Simulation summary

compound  space group  system  method  remark  result  experimental value
InAlS2  Ima2  zinc replacing aluminum (ZnAl), substituted fraction x = 1/8  DFT-r2SCAN  -  substitution energy E_sub 1.58 eV  -
CaCo4As2  -  (100)-oriented film, roughly 14 angstroms thick, using the ordered phase's crystallographic axes  DFT-PBEsol  -  lattice parameter a 3.606 Å; unit cell dimension b 7.179 Å; average nearest-neighbour interatomic distance 2.395 Å; vertical distance between the top and bottom atoms 14.21 Å  -
Ti12Ir2CuNi  Fm-3  -  DFT-r2SCAN  -  density of states within about 0.4 eV of the Fermi energy 1.222 states/eV per atom; ΔE_mix vs. Pm-3 Ti6IrCu and Pm-3 Ti6IrNi -1.929 meV per atom  -
SrCo2N2  I4/mcm  -  DFT-HSE06  -  mean atomic volume 14.8 A^3/atom  -
Sr2ZnNSb  P21/m  neutral Sr-on-Zn antisite, 30-atom cell  PBEsol0  -  theoretical largest eigenvalue gap in the neighborhood of the Fermi level 1.539 eV; theoretical E_gap (HOMO-LUMO) 1.539 eV  -
Ag8Cu(001) surface  P-1  film 6.1 angstroms in thickness  r²SCAN+D3(BJ)-ATM  doubtful  workfunction 4.16 eV  -
La4Ni3Sb8  Fmm2  lead replacing antimony (PbSb) (site 3 of 3), substituted fraction x = 1/16  DFT-r2SCAN  -  density of states within about 0.4 eV of the Fermi energy 0.537 states/eV per atom  -
Nb3Co8Al  P3m1  neutral niobium vacancy (VNb) (next to 1 Al, 12 Co and 3 Nb), 36-atom simulation cell, with respect to the elemental phases  PET-OMat-S (machine-learned potential)  -  defect formation enthalpy ΔHf 2.92 eV  -
tetragonal scheelite lutetium niobate(001) surface  -  film 10.7 angstroms in thickness  rev-vdW-DF2  doubtful: it includes the strain energy of another functional's geometry  surface energy γ 1.06 J/m^2  -
Y4Rh2Au(10-11) surface  R-3m  film 4.1 angstroms in thickness  DFT-HSE06  doubtful  density of states within about 0.2 eV of the Fermi energy 0.812 states/eV per atom  -
TaFe2Al  P4/mmm  silicon replacing aluminum (SiAl), substituted fraction x = 1/8  DFT-HSE06  -  theoretical E_gap (HOMO-LUMO) 0.000 eV; largest on-site spin moment 0.203 μB  -
MgSc5Zn4(110) surface  P4/mmm  film 9.3 angstroms in thickness  BEEF-vdW  doubtful: it includes the strain energy of another functional's geometry  surface energy γ 1.29 J/m^2  -
Nb3Al5  P4/mmm  lead replacing aluminum (PbAl) (next to 6 Al and 6 Nb), substituted fraction x = 1/20  DFT-HSE06  -  density of states within about 0.4 eV of the Fermi energy 0.365 states/eV per atom  -
bcc vanadium(0001) surface  -  film 10.6 angstroms in thickness  PET-OMat-S (machine-learned potential)  -  surface energy γ 2.69 J/m^2  V (bcc, Im-3m): mean surface energy = 2.5 J/m²
CdHg2Zn2Se5  Imm2  (010) surface, 8.3 Å film  SCAN+rVV10  -  electron affinity 4.55 eV  -
Ga2GeSe(110) surface  I-42d  film 8.1 angstroms in thickness  DFT-HSE06  -  theoretical band-gap energy 1.43 eV  -